Simulation summary

Crystal, Space group, Case, Theory, Remark, Formation energy [eV]
PtGeTe, "P213, cubic", "neutral Te-site vacancy (VTe), 24-atom simulation cell, with respect to the elemental phases", MACE-MPA-0+D3(BJ) (machine-learned potential), -, 2.65
Cd4HgS3Te2, Cm, "neutral Hg-on-Te antisite (next to 3 Cd and 1 Hg), 30-atom cell, from the pure elements", PET-OMat-S (machine-learned potential), -, 1.71
In3Al2AsSb4, C2, "neutral In vacancy (next to 4 Sb), 30-atom cell, from the pure elements", LDA, doubtful: it includes the strain energy of another functional's geometry, 2.87
AlIn3P3As, "Pmm2, orthorhombic", "neutral Al-site vacancy (VAl), 32-atom simulation cell, with respect to the elemental phases", GGA-PBEsol, doubtful, 4.78
Sn3HfS7Se, "R3m, rhombohedral", "neutral S-site vacancy (VS) (site 2 of 3), 24-atom simulation cell, with respect to the elemental phases", HSE, doubtful: it includes the strain energy of another functional's geometry, 1.34
intermetallic TiCr2Mn, "F-43m, cubic", "neutral Mn antisite on the Cr site (MnCr) (next to 4 Cr and 4 Mn), 32-atom simulation cell, with respect to the elemental phases", MACE-MPA-0 (machine-learned potential), -, -0.01
intermetallic Zr3PdZn2, "P4/mmm, tetragonal", "neutral Pd-site vacancy (VPd), 24-atom simulation cell, with respect to the elemental phases", HSE, doubtful: it includes the strain energy of another functional's geometry, 2.48
intermetallic Ru2Co3NiAl6, "Pmmm, orthorhombic", "neutral Al-site vacancy (VAl) (next to 6 Al, 4 Co, 2 Ni and 2 Ru), 24-atom simulation cell, with respect to the elemental phases", SevenNet-0 (machine-learned potential), -, 3.38
Pt2Sn2SSe7, "P1, triclinic", "neutral Pt-site vacancy (VPt) (next to 6 Se), 36-atom simulation cell, with respect to the elemental phases", rVV10, -, 2.94
intermetallic La8Ru3Pt2, "P-1, triclinic", "neutral Pt antisite on the La site (PtLa) (next to 2 Pt and 2 Ru), 26-atom simulation cell, with respect to the elemental phases", vdW-DF2, doubtful: it includes the strain energy of another functional's geometry, 0.34
magnesium gold oxide (MgAu2O4), "C2/c, monoclinic", "neutral Au antisite on the Mg site (AuMg), 28-atom simulation cell, with respect to the elemental phases", r²SCAN, -, 6.60
zirconium telluride (ZrTe3), -, "neutral Te-site vacancy (VTe) (next to 4 Zr) in a sheet, 32-atom host supercell, Te-rich regime", GGA-PBEsol, -, 2.25
intermetallic Rh6PtGa, "C2/m, monoclinic", "neutral Ga antisite on the Pt site (GaPt), 32-atom simulation cell, with respect to the elemental phases", GGA-PBEsol, -, -1.31
calcium platinum gold nitride (Ca2PtAuN), "P4/mmm, tetragonal", "neutral Pt-site vacancy (VPt), 30-atom simulation cell, with respect to the elemental phases", GGA-PBEsol, -, 2.08
calcium sulfide (Ca6S5), "C2/m, monoclinic", "neutral H at an interstitial site (H_i), 33-atom host supercell, S-rich regime", r2SCAN+D4, -, -0.71
intermetallic TiTaW2, "P-3m1, trigonal", "neutral W-site vacancy (VW) (next to 4 Ti and 4 W), 36-atom simulation cell, with respect to the elemental phases", GGA-PBEsol, -, 3.74
strontium palladium indium silicide (SrPd2InSi), "P4/nmm, tetragonal", "neutral Sr-site vacancy (VSr), 30-atom simulation cell, with respect to the elemental phases", r²SCAN, -, 3.38
intermetallic YHfCo4, "F-43m, cubic", "neutral Hf antisite on the Y site (HfY), 24-atom simulation cell, with respect to the elemental phases", MS-PBEl, doubtful: it includes the strain energy of another functional's geometry, -0.88
Pb7S6Se, "R-3, rhombohedral", "neutral Pb-site vacancy (VPb) (next to 6 S), 28-atom simulation cell, with respect to the elemental phases", PET-MAD-S 1.6 (machine-learned potential), -, 1.88
Nb4CoAs, P4/mcc, "neutral Co-on-Nb antisite, 24-atom cell, from the pure elements", r²SCAN, -, 1.80
intermetallic Sr2AuIn6, "P-3, trigonal", "neutral Sr-site vacancy (VSr), 27-atom simulation cell, with respect to the elemental phases", r²SCAN, -, 2.31
lanthanum copper gallium germanide (La2Cu3GaGe4), "P-4m2, tetragonal", "neutral Ga antisite on the Ge site (GaGe) (site 2 of 3), 30-atom simulation cell, with respect to the elemental phases", GGA-PBEsol, -, -0.04
Sn3GeSi8, "P3m1, trigonal", "neutral Sn-site vacancy (VSn) (next to 3 Ge and 1 Sn), 48-atom simulation cell, with respect to the elemental phases", GGA-PBEsol, doubtful, 1.26
Ga2In2SSe3, "Pm, monoclinic", "neutral Se antisite on the S site (SeS) (next to 3 Ga), 32-atom simulation cell, with respect to the elemental phases", rVV10, -, 0.24